{"formula": "BN", "sg": "F-43m", "case": "(110) surface, 10.2 Å film", "xc": "PBE0@PBE", "electron affinity [eV]": 3.27, "observed": "BN (cubic, F-43m): electron affinity -0.3 eV"}
{"formula": "SbPO₄", "case": "two-dimensional structure", "xc": "DFT (r2SCAN)", "electron affinity [eV]": 1.96}
{"formula": "ordered Al₀.₅In₀.₅CuO₂", "sg": "No. 164", "case": "(112̄0) surface, film thickness 7.8 Å", "xc": "hybrid DFT (HSE06)", "electron affinity [eV]": 3.75}
{"formula": "ordered Hf₀.₅Zr₀.₅O₂", "sg": "No. 7", "case": "(010) surface, film thickness 10.1 Å", "xc": "HSE06@PBE", "electron affinity [eV]": 2.98}
{"formula": "ordered Ga₀.₈Al₀.₂P₀.₂As₀.₈", "sg": "No. 44", "case": "(100) surface, film thickness 8.0 Å", "xc": "HSE06@PBE", "remark": "doubtful: the k-points may have missed a band edge, or a crossing of bands", "electron affinity [eV]": 3.77}
{"formula": "SnZrHfS₆", "case": "two-dimensional structure", "xc": "HSE06@PBE", "electron affinity [eV]": 5.58}
{"formula": "half-Heusler PdScSb", "case": "(110) surface, film thickness 4.4 Å", "xc": "DFT (PBEsol)", "electron affinity [eV]": 3.55}
{"formula": "HfSSe", "sg": "No. 10", "case": "two-dimensional structure, 1-layer", "xc": "DFT (LDA)", "electron affinity [eV]": 5.41}
{"formula": "GeSb₂S₂Te₂", "sg": "No. 160", "case": "two-dimensional structure, 1-layer", "xc": "optB88-vdW", "remark": "doubtful", "electron affinity [eV]": 5.22}
{"formula": "SnPb₄Te₅", "sg": "No. 166", "case": "(112̄0) surface, film thickness 4.5 Å", "xc": "DFT (PBEsol)", "electron affinity [eV]": 3.71}
{"formula": "1T-PtSSe", "case": "two-dimensional structure, 1-layer", "xc": "r2SCAN+rVV10", "remark": "doubtful", "electron affinity [eV]": 4.19}
{"formula": "wolframite-type TaInO₄", "case": "(001) surface, film thickness 10.4 Å", "xc": "r2SCAN+rVV10", "electron affinity [eV]": 3.72}
{"formula": "CrSBr", "sg": "No. 59", "case": "two-dimensional structure, 1-layer", "xc": "rSCAN", "electron affinity [eV]": 5.54}
{"formula": "reidite (ZrSiO₄)", "case": "(001) surface, film thickness 10.6 Å", "xc": "DFT (LDA)", "electron affinity [eV]": 3.83}
{"formula": "Zn₂MgO₃", "sg": "No. 12", "case": "(100) surface, film thickness 13.4 Å", "xc": "PBE+D3(BJ)", "electron affinity [eV]": 4.01}
{"formula": "beta-Sn3N4", "sg": "P63/m", "case": "(0001) surface, 5.2 Å film", "xc": "DFT (PBEsol)", "electron affinity [eV]": 5.63}